Computed values

Within DFT (LDA), VMoTe₄ [P-6m2, No. 187] (lattice parameters set to TaMoTe₄ values) is found to have a density of states N(E) averaged over approximately E_F ± 0.2 eV of 0.465 states/eV per atom, a spin polarization near E_F of -14.35 % and a maximum atom-resolved spin moment of 0.567 μB.
Within DFT-PBE, CdHgS₂ [R3m, No. 160] is found to have a Voigt–Reuss–Hill shear modulus of 16.62 GPa, an isotropic Young's modulus in the Voigt–Reuss–Hill (VRH) scheme of 45.08 GPa, a C11 of 80.62 GPa, a C12 of 41.32 GPa, a C13 of 35.58 GPa and a C33 of 84.22 GPa.
ZnGaAlSe4 [I-4] (at 2 GPa) was studied in LAK, where its average volume per atom equals 24.2 Å³ per atom.
Within GFN1-xTB (tight binding), SiGe [Cm, No. 8] ((001)-plane biaxial strain: +3.6%, cell clamped out of plane) is found to have an E(ε) − E(0) of 29.32 meV/atom and an average in-plane stress (tensile positive) of 5.024 GPa.